Calculated properties

formula & symmetry & system & theory & remark & result & measured \\
\hline
LaRhS3 & Pnma & - & HSE & - & theoretical minimum direct band gap 1.27 eV; theoretical E$_g$ (with SOC) 1.27 eV & - \\
HfN$_4$Ti$_2$ & No. 63 & dilute-limit Sr incorporation & r²SCAN & - & enthalpy of solution of Sr substituting for Hf 1.29 eV; ΔH$_{sol}$(Sr on Hf site) at saturation 3.86 eV; Sr_Hf defect relaxation volume ΔV$_{rel}$ 8.9 Å³ & - \\
Ca$_2$HgS$_4$Zn & No. 121 & - & DD-r2SCANH with spin-orbit coupling & - & theoretical energy band gap 3.08 eV & - \\
Ba3Sr4O7 & R-3m & - & HSE & - & theoretical minimum direct band gap 4.03 eV; theoretical E$_g$ (with SOC) 3.97 eV & - \\
HfIr$_5$Y$_4$ & No. 123 & - & r²SCAN & - & density 12.78 g/cm3; decomposition energy ΔE$_d$ (compound minus competing phases) 3 meV per atom; cohesive energy 6.74 eV/atom; N(E$_F$) 0.36 per eV per atom & - \\
MgFe2O6 & P-31m & - & r²SCAN & - & atomic volume 9.7 A^3/atom & - \\
K$_6$Pb$_2$Pd & No. 166 & - & r²SCAN & - & net magnetic moment μ 0.00 μ_B/atom & - \\
Zr3AlC & Cmcm & - & GGA-PBEsol & - & atomic volume 17.7 A^3/atom & - \\
L12 Pt$_3$Zr & No. 221 & temperature: 1600 & PET-MAD corrected by r2SCAN, by classical dynamics at 300 K & - & linear thermal expansion coefficient at room temperature from molecular dynamics with a DFT-corrected potential 9.0 ppm/°C & - \\
Ca2IrB & R3m & - & r2SCAN+rVV10 & - & lowest energy change on exchanging the positions of two dissimilar atoms 1.51 eV & - \\
C$_2$GeZr$_4$ & No. 63 & - & r2SCAN+rVV10 & - & atomic volume 16.3 A^3/atom & - \\
C$_{48}$Mg$_{31}$Pt & No. 8 & - & HSE & - & theoretical energy band gap 2.05 eV & - \\
Ti2Nb3Mo4 & P-3m1 & (10-10) surface & r²SCAN & - & WF 3.81 eV & - \\
Ga$_3$S$_6$Sc & No. 148 & - & r²SCAN & - & elastic shear modulus 38 GPa; Young modulus 97 GPa & - \\
CCdTi$_2$ MAX phase & - & - & r²SCAN & - & net magnetic moment μ 0.00 μ_B/atom & - \\
AcHf$_2$N$_3$ & No. 164 & - & r²SCAN & - & elastic shear modulus 142 GPa; Young modulus 341 GPa & - \\
S$_8$ScZr$_4$ & No. 166 & - & r²SCAN & - & atomic volume 21.4 A^3/atom & - \\
TiMnSn4 & P6222 & - & r²SCAN & - & density 7.33 g/cm3; decomposition energy ΔE$_d$ (compound minus competing phases) 36 meV per atom; cohesive energy 3.60 eV/atom; N(E$_F$) 0.43 per eV per atom & - \\
S$_4$Sn$_3$ & No. 12 & - & r2SCAN+rVV10 & - & elastic shear modulus 21 GPa; Young modulus 54 GPa & - \\
AlCY(1 0 1) surface & No. 63 & - & r²SCAN & - & WF 3.57 eV & - \\
Ba$_4$NaO$_{12}$Sb$_3$ & No. 229 & - & r2SCAN+rVV10 & - & density 6.64 g/cm3; decomposition energy ΔE$_d$ (compound minus competing phases) -70 meV per atom; cohesive energy 5.08 eV/atom & density = 6.65 g/cm³ (cubic) \\
Bi2Ir2O7 & Fd-3m & - & GGA-PBEsol & - & formation energy -1.08 eV/atom & - \\
CuGaOS & No. 14 & $\mathrm{N_{i}}$ & a hydrogen-like model (on r2SCAN's band mass) & a hydrogen-like estimate & acceptor ionization energy ΔE$_A$ from the valence band edge 0.13 eV & - \\
L12 uranium trialuminide & - & - & r²SCAN & - & bulk modulus B 88 GPa & - \\